compound & space group & case & functional & result \\
\hline
orthorhombic GaO & Imm2 & - & r2SCAN & cell volume per atom 15.3 Å3/atom \\
Cu2(AsO4)Cl & P21/m & at 600 K & r2SCAN & phonon frequency at which cumulative κ$_{lat}$ reaches 50% of the total 52 cm^-1; phonon frequency at which cumulative κ$_{lat}$ reaches 90% of the total 199 cm^-1 \\